First-principles data

- antifluorite Li2Te, -1.5% [001] uniaxial strain: PET-OMAD-S (machine-learned potential) strain energy per atom 0.488 meV atom⁻¹, σ (uniaxial, tension positive) -0.464 GPa
- ZnSnPAs (I2_12_12_1), -1.5% [001] uniaxial strain: DFT-PBEsol strain energy per atom 1.151 meV atom⁻¹, σ (uniaxial, tension positive) -0.981 GPa
- MgAl2S4 (Fd-3m), +0.5% biaxial strain in the (001) plane: DFT-PBE strain energy per atom 0.243 meV atom⁻¹, mean in-plane stress (negative in compression) 0.401 GPa
- InGa3Al2N6 (Cm), (001)-plane biaxial strain: +2%, cell clamped out of plane: PET-OMAD-S (machine-learned potential) strain energy per atom 12.06 meV atom⁻¹, mean in-plane stress (negative in compression) 7.911 GPa
- α-quartz SiO2 (P3_221), +2% [1-100] uniaxial strain: non-SCC DFTB (tight binding) strain energy per atom 0.976 meV atom⁻¹, σ (uniaxial, tension positive) 1.289 GPa
- In2TeS (Ima2), +2% axial strain along [100] at fixed cross-section: DFT-r2SCAN strain energy per atom 2.395 meV atom⁻¹, σ (uniaxial, tension positive) 1.316 GPa
- SnGeSi4N8 (Pm), -3% [001] uniaxial strain: SevenNet-0 (machine-learned potential) strain energy per atom 6.811 meV atom⁻¹, σ (uniaxial, tension positive) -5.840 GPa
- ZnCdSi2O6 (Cm), -1.5% biaxial strain in the (010) plane: PET-OMat-S (machine-learned potential) strain energy per atom 5.573 meV atom⁻¹, mean in-plane stress (negative in compression) -6.108 GPa
- Ga4SeS3, freestanding sheet, +1.6% in-plane uniaxial strain perpendicular to the shortest lattice vector, other dimensions fixed: DFT (LDA) strain energy per atom 1.564 meV atom⁻¹, uniaxial stress (tension positive) 1.303 N/m
- cubic SrSnO3 (Pm-3m), +2% axial strain along [111] at fixed cross-section: DFT-PBEsol strain energy per atom 4.328 meV atom⁻¹, σ (uniaxial, tension positive) 5.080 GPa
- ZrPtS4 (P2/m), +3% [010] uniaxial strain: DFT (LDA) (remark: doubtful: it includes the strain energy of another functional's geometry) strain energy per atom 11.87 meV atom⁻¹
- Al2NP (R3m), -0.8% [1-100] uniaxial strain: r2SCAN+D3(BJ)-ATM strain energy per atom 0.513 meV atom⁻¹, σ (uniaxial, tension positive) -1.419 GPa